Computed values

Task: estimate the r2SCAN result for orthorhombic Rh5Sr2B4 [Fmmm].
Answer: formation enthalpy -0.6 eV per atom

Q: What does PBE give for tetragonal Os2BaSiP [I4mm]?
A: The magnetization M is 0.0 μB/atom.

Q: What does PBE electron-phonon scattering with PBE bands corrected to HSE06, in an energy-diffusion equation give for 4H-Al3GaN4 (thickness 9 µm, doping 2e15 cm⁻³)?
A: The electron drift velocity vd at breakdown is 0.689 10⁷ cm/s.

Task: estimate the r2SCAN+rVV10 result for orthorhombic AgNdBaS3 [Cmcm] (remark: 4f moments left out).
Answer: magnetization M 0.0 μB/atom

Q: What does r2SCAN give for Ni2HfGa [Fm-3m]?
A: The magnetization M is 0.0 μB/atom.

Task: estimate the r2SCAN result for LaIrZnAs2 [P4/nmm].
Answer: average volume per atom 20 A^3/atom

Q: What does r2SCAN+rVV10 give for CsCdBr3 [P63/mmc]?
A: The density is 4.79 g cm⁻³, the energy above the convex hull of competing phases is -19 meV atom⁻¹ and the energy of cohesion is 2.81 eV per atom.
In experiments on it, the density is 4.77 g/cm³ (hexagonal).

Task: estimate the r2SCAN result for Cs4Sb2O5 [Amm2].
Answer: magnetization M 0.0 μB/atom

Q: What does r2SCAN give for Si, doped with 10^16 cm⁻³ Tl, grown at 1200 °C?
A: The log₁₀(p/cm⁻³) is 15.94 and the acceptor ionisation energy is 0.122 eV.

Task: estimate the r2SCAN result for rhombohedral NbEuF6 [R-3m].
Answer: formation enthalpy -3.6 eV per atom

Task: estimate the optB86b-vdW result for TlBiCl6 [C2/m].
Answer: theoretical band gap Eg 1.6 eV

Q: What does r2SCAN give for tetragonal Ag2KSbS4 [I-42m]?
A: The formation enthalpy is -0.5 eV per atom.